Computed values

At the r²SCAN level, Lu2HfO5 in Pnma shows a magnetic moment of 0.00 μB per atom.
At the r2SCAN+rVV10 level, a (301)-oriented surface of Y4Ag2Sb in I-42d shows a γ_surf of 1.12 J/m^2.